non-crystalline In-Ga oxide of metal composition In:Ga = 2:1, O atom (bonded to 2 In and 1 Ga; 2.30 Å from the defect) at interstitial H (charge +1; as a hydroxyl; nearest metals In at 2.4 Å, In at 2.4 Å, In at 3.0 Å, Ga at 3.1 Å and Ga at 3.1 Å) by LAK on r2SCAN geometries (remark: such values missed their lab check; a learned potential made the glass) => ¹⁷O quadrupole coupling constant (C_Q) 5.43 MHz
amorphous InGaZnO_x (In/Ga/Zn molar ratio 3/2/1), O atom (bonded to 2 In and 2 Ga at 1.85 to 2.22 Å), defect-free, quenched sample 4 by LAK on r2SCAN geometries (remark: such values missed their lab check; a learned potential made the glass) => ¹⁷O quadrupole coupling constant (C_Q) 2.32 MHz
amorphous InGaZnO_x (In/Ga/Zn molar ratio 2/3/1), O atom (bonded to 2 In and 1 Ga at 1.84 to 2.15 Å), defect-free, quenched sample 7 by r2SCAN with semicore states (remark: such values missed their lab check; a learned potential made the glass) => ¹⁷O quadrupole coupling constant (C_Q) 5.03 MHz
amorphous In-Ga-Zn oxide (In:Ga:Zn = 2:1:3), O atom (bonded to 1 In, 1 Ga and 2 Zn; 3.45 Å from the defect) at two interstitial H from a split H2 (charge 0; as one H on metal and a hydroxyl; the metals nearest to either H are Zn at 1.7 Å, Zn at 1.8 Å, Zn at 2.2 Å, In at 2.6 Å and In at 2.8 Å) by HSE06 on r2SCAN geometries (remark: such values missed their lab check; a learned potential made the glass) => ¹⁷O quadrupole coupling constant (C_Q) -2.13 MHz
non-crystalline In-Ga oxide of metal composition In:Ga = 1:5, O atom (bonded to 3 Ga; 2.89 Å from the defect) at an O vacancy (charge 0; the missing O was bonded to 1 In and 2 Ga; nearest metals Ga at 1.3 Å, Ga at 1.8 Å, In at 2.4 Å, Ga at 3.3 Å and Ga at 3.6 Å) by r2SCAN (remark: such values missed their lab check; a learned potential made the glass) => ¹⁷O quadrupole coupling constant (C_Q) 4.44 MHz, quadrupolar asymmetry parameter ηQ 0.08
amorphous InGaZnO_x (In/Ga/Zn molar ratio 3/1/1), O atom (bonded to 2 In and 2 Zn; 2.56 Å from the defect) at interstitial H (charge +1; as a hydroxyl; nearest metals Zn at 2.3 Å, Zn at 2.5 Å, In at 2.6 Å, In at 2.8 Å and In at 2.8 Å) by r2SCAN (remark: such values missed their lab check; a learned potential made the glass; includes a lasting rearrangement of the glass) => ¹⁷O quadrupole coupling constant (C_Q) -2.83 MHz, quadrupolar asymmetry parameter ηQ 0.67
non-crystalline In-Ga oxide of metal composition In:Ga = 1:2, O atom (bonded to 1 In and 2 Ga; 2.92 Å from the defect) at an O vacancy (charge +2; the missing O was bonded to 2 In and 2 Ga; nearest metals Ga at 2.3 Å, In at 2.4 Å, Ga at 2.4 Å, In at 2.4 Å and Ga at 3.3 Å) by HSE06 on r2SCAN geometries (remark: such values missed their lab check; a learned potential made the glass) => ¹⁷O quadrupole coupling constant (C_Q) 5.57 MHz
non-crystalline Ga-Zn oxide of metal composition Ga:Zn = 5:1, O atom (bonded to 2 Ga and 1 Zn; 3.48 Å from the defect) at an O vacancy (charge 0; the missing O was bonded to 3 Ga and 1 Zn; nearest metals Ga at 1.6 Å, Ga at 1.8 Å, Ga at 2.1 Å, Zn at 2.7 Å and Ga at 3.5 Å) by r2SCAN (remark: such values missed their lab check; a learned potential made the glass) => ¹⁷O quadrupole coupling constant (C_Q) 6.25 MHz, quadrupolar asymmetry parameter ηQ 0.39
amorphous InGaZnO_x (In/Ga/Zn molar ratio 1/3/6), O atom (bonded to 1 In, 1 Ga and 1 Zn at 1.77 to 2.18 Å), defect-free, quenched sample 6 by LAK on r2SCAN geometries (remark: such values missed their lab check; a learned potential made the glass) => ¹⁷O quadrupole coupling constant (C_Q) 4.42 MHz
non-crystalline In-Zn oxide of metal composition In:Zn = 1:2, O atom (bonded to 2 In and 2 Zn; 3.46 Å from the defect) at interstitial H (charge +1; as a hydroxyl; nearest metals Zn at 2.3 Å, Zn at 2.4 Å, Zn at 2.6 Å, Zn at 2.6 Å and Zn at 2.6 Å) by LAK on r2SCAN geometries (remark: such values missed their lab check; a learned potential made the glass; the sign means little, as η is near 1) => ¹⁷O quadrupole coupling constant (C_Q) -1.84 MHz
non-crystalline Ga-Zn oxide of metal composition Ga:Zn = 1:1, O atom (bonded to 4 Zn at 1.94 to 2.06 Å), defect-free, quenched sample 8 by LAK on r2SCAN geometries (remark: such values missed their lab check; a learned potential made the glass) => ¹⁷O quadrupole coupling constant (C_Q) 2.04 MHz
non-crystalline In-Zn oxide of metal composition In:Zn = 5:1, O atom (bonded to 4 In; 3.51 Å from the defect) at interstitial H (charge -1; as H on metal; nearest metals In at 1.9 Å, In at 1.9 Å, In at 3.2 Å, In at 3.2 Å and In at 3.5 Å) by r2SCAN (remark: such values missed their lab check; a learned potential made the glass; usually not the lowest form at this charge; includes a lasting rearrangement of the glass; the sign means little, as η is near 1) => ¹⁷O quadrupole coupling constant (C_Q) 2.48 MHz, quadrupolar asymmetry parameter ηQ 0.96
non-crystalline Ga-Zn oxide of metal composition Ga:Zn = 1:5, O atom (bonded to 1 Ga and 2 Zn at 1.82 to 1.95 Å), defect-free, quenched sample 5 by LAK on r2SCAN geometries (remark: such values missed their lab check; a learned potential made the glass) => ¹⁷O quadrupole coupling constant (C_Q) 3.88 MHz
non-crystalline Ga-Zn oxide of metal composition Ga:Zn = 2:1, O atom (neighbours Ga at 1.85 Å (which has 4 O), Ga at 1.93 Å (3 O), Zn at 2.08 Å (4 O); 3.7 Å from the defect) at an O vacancy holding one H (charge -1; as H on metal; the missing O was bonded to 2 Ga and 1 Zn; nearest metals Ga at 1.8 Å, Ga at 1.9 Å, Ga at 3.1 Å, Ga at 3.1 Å and Zn at 3.3 Å) by r2SCAN (remark: such values missed their lab check; a learned potential made the glass; metals trap two of the electrons; the sign means little, as η is near 1) => ¹⁷O quadrupole coupling constant (C_Q) 5.68 MHz, quadrupolar asymmetry parameter ηQ 0.97
InGaZnO4 with an amorphous structure, O atom (bonded to 2 Ga and 1 Zn; 2.82 Å from the defect) at an O vacancy holding one H (charge -1; as H on metal; the missing O was bonded to 1 Ga and 3 Zn; nearest metals Zn at 1.6 Å, Zn at 1.8 Å, Ga at 1.9 Å, Zn at 2.0 Å and In at 3.4 Å) by HSE06 on r2SCAN geometries (remark: such values missed their lab check; a learned potential made the glass; metals trap two of the electrons, and in HSE06 such forms are almost never as stable as charge +1) => ¹⁷O quadrupole coupling constant (C_Q) 3.22 MHz
non-crystalline In-Zn oxide of metal composition In:Zn = 2:1, O atom (bonded to 2 In and 2 Zn; 3.52 Å from the defect) at an O vacancy holding one H (charge -1; as H on metal; the missing O was bonded to 2 In and 1 Zn; nearest metals In at 1.4 Å, In at 2.0 Å, Zn at 3.1 Å, Zn at 3.2 Å and In at 3.7 Å) by r2SCAN (remark: such values missed their lab check; a learned potential made the glass; metals trap two of the electrons, and in HSE06 such forms are almost never as stable as charge +1; includes a lasting rearrangement of the glass; the sign means little, as η is near 1) => ¹⁷O quadrupole coupling constant (C_Q) -1.94 MHz, quadrupolar asymmetry parameter ηQ 0.98
amorphous In-Ga-Zn oxide (In:Ga:Zn = 1:4:1), O atom (bonded to 3 Ga at 1.83 to 1.94 Å), defect-free, quenched sample 8 by LAK on r2SCAN geometries (remark: such values missed their lab check; a learned potential made the glass) => ¹⁷O quadrupole coupling constant (C_Q) 5.52 MHz
amorphous InGaZnO_x (In/Ga/Zn molar ratio 1/1/4), O atom (bonded to 1 Ga and 2 Zn; 1.81 Å from the defect) at interstitial H (charge +1; as a hydroxyl; nearest metals Zn at 2.3 Å, Ga at 2.6 Å, Ga at 2.7 Å, In at 2.9 Å and Zn at 2.9 Å) by HSE06 on r2SCAN geometries (remark: such values missed their lab check; a learned potential made the glass) => ¹⁷O quadrupole coupling constant (C_Q) 4.37 MHz
amorphous InGaZnO_x (In/Ga/Zn molar ratio 4/1/1), O atom (bonded to 1 In, 1 Ga and 1 Zn; 3.03 Å from the defect) at an O vacancy holding one H (charge -1; as H on metal; the missing O was bonded to 2 In, 1 Ga and 1 Zn; nearest metals Zn at 2.0 Å, In at 2.2 Å, In at 2.3 Å, Ga at 2.5 Å and Ga at 3.3 Å) by r2SCAN (remark: such values missed their lab check; a learned potential made the glass; it may ionize in a larger cell; metals trap two of the electrons, and in HSE06 such forms are almost never as stable as charge +1) => ¹⁷O quadrupole coupling constant (C_Q) 4.58 MHz, quadrupolar asymmetry parameter ηQ 0.65